HSE06, as a correction to r2SCAN+rVV10 predicts that the (100) surface of CaSb2O4 in C2/m has a HSE06 ionisation potential (IP) for the lowest-energy facet of 5.55 eV and a HSE06 electron affinity of 1.88 eV.